{"formula": "F4MnNi", "sg": "Cmmm", "case": "neutral vacant Mn site (Va(Mn)), 24-atom cell", "xc": "PBEsol", "mean outward shift of the defect site's first shell of neighbours [Å]": 0.131, "largest shift of a host atom [Å]": 0.214}
{"formula": "C15 V2Zr", "case": "neutral vacant Zr site (Va(Zr)), 24-atom cell", "xc": "r²SCAN", "mean outward shift of the defect site's first shell of neighbours [Å]": 0.106, "largest shift of a host atom [Å]": 0.206}
{"formula": "BGaNSb", "sg": "R3m", "case": "neutral B on the Ga site (B(Ga)), 28-atom cell", "xc": "rev-vdW-DF2", "mean outward shift of the defect site's first shell of neighbours [Å]": -0.413, "largest shift of a host atom [Å]": 0.439}
{"formula": "Ta2NbC3", "sg": "P-3m1", "case": "neutral Ta-on-Nb antisite, 24-atom cell", "xc": "LDA", "mean outward shift of the defect site's first shell of neighbours [Å]": -0.010, "largest shift of a host atom [Å]": 0.010}
{"formula": "Hf2ZrCN2", "sg": "Imm2", "case": "neutral Zr vacancy, 30-atom cell", "xc": "r²SCAN", "mean outward shift of the defect site's first shell of neighbours [Å]": 0.097, "largest shift of a host atom [Å]": 0.119}
{"formula": "GaAl2N3", "sg": "Cm", "case": "neutral N vacancy (site 3 of 6), 36-atom cell", "xc": "PBE", "mean outward shift of the defect site's first shell of neighbours [Å]": -0.069, "largest shift of a host atom [Å]": 0.152}
{"formula": "Al3As2Ga2InP4", "sg": "P1", "case": "neutral In on the Al site (In(Al)) (site 3 of 3), 36-atom cell", "xc": "PBEsol", "mean outward shift of the defect site's first shell of neighbours [Å]": 0.134, "largest shift of a host atom [Å]": 0.141}
{"formula": "CdZnS2", "sg": "P3m1", "case": "neutral S vacancy (next to 3 Cd and 1 Zn), 36-atom cell", "xc": "PBE", "mean outward shift of the defect site's first shell of neighbours [Å]": -0.268, "largest shift of a host atom [Å]": 0.568}
{"formula": "nickeline (nickel monoarsenide)", "sg": "P63/mmc", "case": "neutral As on the Ni site (As(Ni)), 32-atom cell", "xc": "r²SCAN", "mean outward shift of the defect site's first shell of neighbours [Å]": 0.106, "largest shift of a host atom [Å]": 0.140}
{"formula": "zirconium(III) nitride (ZrN)", "sg": "P63/mmc", "case": "neutral vacant Zr site (Va(Zr)), 36-atom cell", "xc": "PBEsol", "mean outward shift of the defect site's first shell of neighbours [Å]": 0.104, "largest shift of a host atom [Å]": 0.107}
{"formula": "SiGe", "sg": "Iba2", "case": "neutral Si vacancy, 32-atom cell", "xc": "PBEsol", "mean outward shift of the defect site's first shell of neighbours [Å]": -0.364, "largest shift of a host atom [Å]": 0.979}
{"formula": "HfZrSe3Te", "sg": "P3m1", "case": "neutral Hf-on-Zr antisite, 24-atom cell", "xc": "r2SCAN+D3(BJ)", "mean outward shift of the defect site's first shell of neighbours [Å]": -0.024, "largest shift of a host atom [Å]": 0.025}
{"formula": "As5Ga3In3Sb", "sg": "P3m1", "case": "neutral vacant As site (Va(As)) (site 2 of 5), 48-atom cell", "xc": "r²SCAN", "mean outward shift of the defect site's first shell of neighbours [Å]": -0.268, "largest shift of a host atom [Å]": 0.613}
{"formula": "FePd", "sg": "R-3m", "case": "neutral Pd vacancy, 32-atom cell", "xc": "PBE", "mean outward shift of the defect site's first shell of neighbours [Å]": -0.051, "largest shift of a host atom [Å]": 0.056}
{"formula": "HgTe2Zn", "sg": "R3m", "case": "neutral vacant Zn site (Va(Zn)), 28-atom cell", "xc": "PBEsol", "mean outward shift of the defect site's first shell of neighbours [Å]": -0.149, "largest shift of a host atom [Å]": 0.357}
{"formula": "CdHgS4Zn2", "sg": "P3m1", "case": "neutral Cd on the Zn site (Cd(Zn)) (site 1 of 2), under +2.4% of biaxial strain in the (0001) plane, 32-atom cell", "xc": "PBEsol", "mean outward shift of the defect site's first shell of neighbours [Å]": 0.137, "largest shift of a host atom [Å]": 0.156}
{"formula": "Al2NP", "sg": "P3m1", "case": "neutral vacant Al site (Va(Al)) (3-fold site), 36-atom cell", "xc": "PBEsol", "mean outward shift of the defect site's first shell of neighbours [Å]": 0.471, "largest shift of a host atom [Å]": 0.476}
{"formula": "HgSSeZn", "sg": "R3m", "case": "neutral vacant Hg site (Va(Hg)) (site 2 of 4), 48-atom cell", "xc": "PBEsol", "mean outward shift of the defect site's first shell of neighbours [Å]": -0.373, "largest shift of a host atom [Å]": 0.441}
{"formula": "CoNiSi4", "sg": "P4/mmm", "case": "neutral vacant Si site (Va(Si)), 24-atom cell", "xc": "PBEsol", "mean outward shift of the defect site's first shell of neighbours [Å]": -0.006, "largest shift of a host atom [Å]": 0.048}
{"formula": "Al3As4Ga", "sg": "Amm2", "case": "neutral Al on the Ga site (Al(Ga)), 64-atom cell", "xc": "r²SCAN", "mean outward shift of the defect site's first shell of neighbours [Å]": -0.002, "largest shift of a host atom [Å]": 0.003}
{"formula": "C5Hf4Zr", "sg": "C2/m", "case": "neutral vacant C site (Va(C)) (next to 6 Hf), 30-atom cell", "xc": "r²SCAN", "mean outward shift of the defect site's first shell of neighbours [Å]": 0.091, "largest shift of a host atom [Å]": 0.101}
{"formula": "NiSbS", "sg": "P213", "case": "neutral Sb-on-S antisite, 24-atom cell", "xc": "r²SCAN", "mean outward shift of the defect site's first shell of neighbours [Å]": 0.126, "largest shift of a host atom [Å]": 0.165}
{"formula": "Au3AgIn", "sg": "P3m1", "case": "neutral In-on-Au antisite (next to 3 Ag, 6 Au and 2 In), 30-atom cell", "xc": "r²SCAN", "mean outward shift of the defect site's first shell of neighbours [Å]": 0.027, "largest shift of a host atom [Å]": 0.140}
{"formula": "B2AsSb", "sg": "R3m", "case": "neutral B vacancy (next to 3 As and 1 Sb), 28-atom cell", "xc": "PBEsol", "mean outward shift of the defect site's first shell of neighbours [Å]": -0.026, "largest shift of a host atom [Å]": 0.248}